First-principles data

| compound | space group | case | method | remark | result |
|---|---|---|---|---|---|
| BST50 | Fm3̄m | -2.4% biaxial strain in the (001) plane | MACE-MPA-0 (machine-learned potential) | - | volume 12 Å^3/atom |
| GaAl3As3Sb | Cm | +1.5% shear strain between [001] and [010] | PBE+D3(BJ) | doubtful | me* 0.28 mₑ |
| MoAlGe | P3212 | - | CHGNet 0.3.0 (machine-learned potential) | - | volume 15 Å^3/atom |
| ordered Sn₀.₂Ge₀.₂Si₀.₆ | R3m | +2% biaxial strain in the (0001) plane | DFT (PBEsol) | - | volume 24 Å^3/atom |
| lead hafnate | I4/mcm | - | DFT (PBE) | - | E_f -2.6 eV atom⁻¹ |
| PbCo₂Gd₂ | P4/mbm | - | PBE+U | - | cell length a 7.475 Å; c-axis length 3.828 Å |
| ScNbZr2F6 | Amm2 | at 3 GPa | PBEsol0 | - | computed band gap 0.0 eV |
| RuCrAs₂ | Pmc2₁ | - | MACE-MPA-0 (machine-learned potential) | without LO-TO splitting | highest phonon wavenumber at q = 0 (without LO–TO splitting) 226 cm^-1 |
| ZnCdMgO₃ | Cm | +1% biaxial strain in the (001) plane | MACE-MPA-0 (machine-learned potential) | - | E(ε) − E(0) 1.053 meV atom⁻¹; ⟨σ∥⟩ (tension positive) 1.219 GPa |
| Ge₄STeSe₂ | Pm | - | DFT (PBE) | - | me* 0.23 mₑ |
| Ti₂NbHf₃C₆ | C2/m | -0.5% biaxial strain in the (001) plane | DFT (PBE) | - | cell length a 16.57 Å; lattice constant b 3.183 Å; c-axis length 5.543 Å; crystallographic density Dx 9.609 g/cc; mean nearest-neighbor separation 2.233 Å; min. Ti–1NN distance 2.199 Å |
| CrHfN₂ | P6̄m2 | - | DFT-LDA | - | E_f -1.2 eV atom⁻¹ |